DFT results

| formula | symmetry | case | method | result |
|---|---|---|---|---|
| C15 TaV2 | - | +1.6% isotropic strain within the (111) plane | HSE06 hybrid DFT | frequency of the lowest Γ-point optical mode (negative values denote imaginary frequencies) 128.0 1/cm |
| K5InO2S | P4/mmm | - | HSE06 hybrid DFT | C33 46.65 GPa; C44 13.74 GPa; ν_VRH 0.236; speed of sound (longitudinal, polycrystalline) 3.972 km/s; polycrystalline transverse sound velocity 2.336 km/s; Debye characteristic temperature from elastic data 249.8 K |
| ordered MgAu2Se1.5S2.5 | P1 | - | HSE06 hybrid DFT | highest Γ-point phonon frequency of the simulation cell 367.7 1/cm; mixing energy relative to MgAu2Se4 and MgAu2S4 in the I41/a structure 4.089 meV atom⁻¹ |
| MgSnP2O8 | C2/m | -1% isotropic strain within the (100) plane | r2SCAN meta-GGA | calculated bandgap 3.81 eV |